First-principles data

Task: estimate the r2SCAN+rVV10 shifted to the HSE06 gap result for monoclinic Tl2Ag2NpSe4 in C2/m.
Answer: theoretical onset above band gap 0.29 eV, onset of direct absorption at 10 per μm 2.12 eV, direct absorption at 589 nm 9.5 per μm and efficiency of an ideal solar cell 0.5 μm thick by direct absorption 22.5 %